{"compound": "clean Si(100)-p(2×2) with buckled dimers", "system": "Si atom (in Br3Si; bonded to 3 Br, and to Si of the surface) of reacted SiBr4 (split into Br3Si (on Si) and Br (on Si)), coverage 0.85 per nm²", "method": "r2SCAN+rVV10", "remark": "other products may be lower", "shortest bond length Si-Br [Å]": 2.21, "longest bond length Si-Br [Å]": 2.24, "bond length Si-Si (to the surface) [Å]": 2.32, "height above the adsorbate-free surface's top heavy atom [Å]": 1.8}